Simulation summary

Y2AlCrO6 (P21/c) by r2SCAN+U shifted to the HSE06 gap → index of refraction at 589 nm almost perpendicular to the ab-plane 2.00, principal refractive index at 589 nm (16° from b) 2.02, real part of the refractive index at 589 nm with the electric field 18° off the a axis 2.02